[r2SCAN] Hg5SeS4(10-11) slab (R3m): surface energy per unit area = 0.28 J m⁻²
[r2SCAN+U+rVV10] spinel MnRh2O4(211) slab (remark: may be polar): surface energy per unit area = 2.00 J m⁻²
[r2SCAN] Y17Bi6ScO36(210) slab (P1): surface energy per unit area = 0.96 J m⁻²
[r2SCAN+D4] orthorhombic germanium(II) sulfide(100) slab: surface energy per unit area = 0.23 J m⁻²
[PBEsol] Nb36MnSi23(011) slab (Pmm2), non-spin-polarized: surface energy per unit area = 2.37 J m⁻²
[r2SCAN+rVV10] Y5Ge3(10-11) slab (P63/mcm): surface energy per unit area = 1.51 J m⁻²
[r2SCAN] SrCdAl3 (I-4m2), (100) surface: surface energy per unit area = 0.91 J m⁻²
[r2SCAN+rVV10] LuTa3O9(102) slab (P21/m): surface energy per unit area = 1.30 J m⁻²
[r2SCAN+rVV10] HgZn2S3 (Imm2), (132) surface: surface energy per unit area = 0.57 J m⁻²
[r2SCAN] HfZr2N4(101) slab (Pnma): surface energy per unit area = 1.43 J m⁻²
[r2SCAN] Zr2V3Si4 (Pnma), (101) surface: surface energy per unit area = 2.25 J m⁻²
[r2SCAN] Sc2Pt (Pnma), (010) surface: surface energy per unit area = 1.47 J m⁻²
[r2SCAN] barium orthoplumbate(111) slab (Pbam): surface energy per unit area = 0.45 J m⁻²
[r2SCAN+rVV10] TlBiF4 (P21/m), (001) surface: surface energy per unit area = 0.28 J m⁻²
[r2SCAN] Zr3Al3N(211) slab (Fd-3m): surface energy per unit area = 1.82 J m⁻²
[r2SCAN] Ag4SnP10 (R3m), (10-11) surface: surface energy per unit area = 0.58 J m⁻²
[r2SCAN+rVV10] wurtzite zinc(II) sulfide(10-10) slab (P63mc): surface energy per unit area = 0.64 J m⁻²
[r2SCAN] Hf3InC2 MAX phase(0001) slab: surface energy per unit area = 1.86 J m⁻²
[r2SCAN] Gd (R-3m), (10-14) surface: surface energy per unit area = 0.89 J m⁻²
[r2SCAN+rVV10] C2SO4F4(001) slab (P21/c): surface energy per unit area = 0.11 J m⁻²
[r2SCAN] Nb2Al3(111) slab (Fdd2): surface energy per unit area = 1.99 J m⁻²
[r2SCAN] AgAuSe (C2/m), (001) surface: surface energy per unit area = 0.34 J m⁻²
[r2SCAN] CoSi4(101) slab (I4/mmm), non-spin-polarized: surface energy per unit area = 1.22 J m⁻²
[r2SCAN+rVV10] Sc4AsTe3(10-12) slab (P63/mmc): surface energy per unit area = 1.01 J m⁻²